At the r2SCAN meta-GGA level, Al4 C2 Si1 (P3) shows an energy of formation of -0.05 eV per atom. According to GGA-PBEsol, Mg1 Pd2 V2(001) surface (I4/mmm) has a work function of 2.72 eV.